First-principles data

## monoclinic GeO₂
HSE06 results
calculated least direct gap: 4.15 eV
density: 6.33 g/cm³
energy above competing phases: 31 meV/atom
expt.: GeO2 (amorphous): density = 3600 kg/m³, or 3.6 g/cm³; GeO2 (rutile, P42/mnm): band gap = 4.68 eV

## Mn₃Y₂Si (R3̄m)
r²SCAN results
net moment: 0.00 μB/atom

## Ba₄P₂S (001) surface (I4̄2d)
r2SCAN+rVV10 results
surface energy: 0.74 J/m2

## In₂NiNa₂O₅ (R3m)
r2SCAN+U results
energy of formation: -1.75 eV/atom

## FeNb₂ (Imma)
r²SCAN results
density: 8.45 g/cm³
energy above competing phases: 99 meV/atom
cohesive energy: 5.76 eV/atom
states at Fermi level: 0.75 per eV per atom

## CuZr2O5 (Cc)
the learned potential PET-MAD, at its own relaxed structure and not DFT's results
volume in a learned potential, at its own relaxed structure: 13.64 Å³ per atom
formation energy in a learned potential, at its own relaxed structures: -2.816 eV per atom
energy above rivals in a learned potential, at its own relaxed structures: 180 meV per atom

## kotulskite (PdTe)
r2SCAN+rVV10 results
energy of formation: -0.36 eV/atom
expt.: formation enthalpy = -39 kJ/mol (298 K)

## Mn₃Li₈Ge₄O₁₅ (Cm)
r2SCAN+U results
volume: 11.2 Å³/atom

## MnO (301) surface (P4₂/mnm)
r2SCAN+U results
surface energy: 0.99 J/m2

## Fe₃(OH)₉·H₂O (R3)
r2SCAN+U+rVV10 results
net moment: 0.07 μB/atom

## VNbSrO₆ (P1̄)
r²SCAN results
density: 4.30 g/cm³
energy above competing phases: 9 meV/atom
cohesive energy: 6.30 eV/atom

## As₂Te₃ (P2₁/c)
r2SCAN+D4 results
calculated band gap: 0.85 eV
expt.: band gap = 1.0 eV

## Mn₂GeC (P6₃/mmc)
PBEsol results
bulk modulus: 206 GPa

## WMg₃P₄ (Pca2₁)
r2SCAN+rVV10 results
volume: 17.4 Å³/atom

## Al₄SiC₂ (R3̄m)
r²SCAN results
volume: 14.1 Å³/atom

## TiO₂ (P4₂/n)
HSE06 results
calculated band gap: 5.09 eV
expt.: TiO2 (anatase, I41/amd): band gap = 3.2 eV (bulk)